Calculated properties

Calculations on an R-type H-MoTe2 homobilayer with AbA BcB registry (8 GPa pressure applied perpendicular to the layers, first letter is the lowest site, anion sites in capitals) with rev-vdW-DF2 with spin-orbit coupling (remark: not checked against measurements) yield a VB splitting at K (top two bands) of 180 meV and an average electrostatic potential at the top-layer atoms relative to the bottom-layer atoms of -121.6 mV. With HSE06 on r2SCAN+rVV10 geometries, we obtain for a bilayer of WSSe (S-W-Se from the bottom) on WSSe (Se-W-S from the bottom) in AbA BcB stacking (sites lettered from the bottom, anions in capitals) (remark: not checked against measurements) a VB splitting at K (top two bands) of 61 meV and an average electrostatic potential at the top-layer atoms relative to the bottom-layer atoms of -56.7 mV. Calculations on a parallel bilayer of WSe2 in AbA BcB stacking (at +1% biaxial strain, sites lettered from the bottom, anions in capitals) with rev-vdW-DF2 with spin-orbit coupling (remark: not checked against measurements) yield a VB splitting at K (top two bands) of 66 meV and an average electrostatic potential at the top-layer atoms relative to the bottom-layer atoms of -54.8 mV.